- amorphous SiO2 with 4.1 OH per 100 Å² of surface, reaction O-H* + MoCl5 → O-MoCl4* + HCl at a full inhibitor layer of dichlorodimethylsilane (bound by SiMe2Cl2 + H* → SiC2H6Cl* + HCl; 2.8 per nm²), less one molecule per cell,, A = 1.45 nm², P = 10 Pa: transition-state theory on r²SCAN+rVV10 (remark: not checked against measurements; one patch of a glass that a learned potential made; the slab has a lower form; with estimated vibrations) log10 of the rate coefficient for desorption of the gaseous product in s⁻¹ at 400 °C 12.9, log10 of the reactive uptake coefficient at 400 °C -6.9
- amorphous Al2O3 with 7.2 OH per 100 Å² of surface, reaction C2F3O2* + H2 → CF3COOH + H* at a full inhibitor layer of CF3COOH (bound by CF3COOH + OH* → C2O2F3* + H2O; 3.6 per nm²), A = 1.11 nm², P = 10 Pa: transition-state theory on r²SCAN+rVV10 (remark: this method missed its lab check on layers' densities and losses; one patch of a glass that a learned potential made; the slab has a lower form) log10 of the rate coefficient for desorption of the gaseous product in s⁻¹ at 250 °C 8.9, log10 of the reactive uptake coefficient at 250 °C -20.6
- amorphous Si3N4 film surface with NH2 and NH site densities of 4.3 and 4.3 nm⁻², respectively, reaction N-[C3H7Cl2Si]* + HfCl4 → N-HfCl3* + [C3H7Cl2Si]Cl at a full inhibitor layer of trichloro(propyl)silane (bound by Si(nPr)Cl3 + H* → SiC3H7Cl2* + HCl; 2.6 per nm²), less one molecule per cell,, A = 1.16 nm², P = 10 Pa: transition-state theory on ωB97M-V//r²SCAN+rVV10 (remark: not checked against measurements; its edge-sharing tetrahedra may be unusually reactive; one patch of a glass that a learned potential made; the slab has a lower form; with estimated vibrations) log10 of the rate coefficient for desorption of the gaseous product in s⁻¹ at 250 °C 13.0
- amorphous HfO2 with 6.7 OH per 100 Å² of surface, reaction O-H* + HfCl4 → O-HfCl3* + HCl at a full inhibitor layer of 3-hexyne (bound by hexyne + H* → C6H11*; 2.5 per nm²), A = 1.19 nm², P = 10 Pa: transition-state theory on r²SCAN+rVV10 (remark: not checked against measurements; includes a rearrangement of the surface; one patch of a glass that a learned potential made; with estimated vibrations) log10 of the rate coefficient for desorption of the gaseous product in s⁻¹ at 250 °C 12.9, log10 of the reactive uptake coefficient at 250 °C -1.0
- amorphous TiO2 with 4.1 OH per 100 Å² of surface, reaction C5H13O3Si* + H2 → C5H14O3Si + H* at a full inhibitor layer of trimethoxy(propyl)silane (bound by Si(nPr)(OMe)3 + H* → SiC5H13O2* + CH4O; 2.0 per nm²), A = 1.46 nm², P = 10 Pa: transition-state theory on r²SCAN+rVV10 (remark: this method missed its lab check on layers' densities and losses; one patch of a glass that a learned potential made; with estimated vibrations) log10 of the rate coefficient for desorption of the gaseous product in s⁻¹ at 250 °C 11.9, log10 of the reactive uptake coefficient at 250 °C -21.8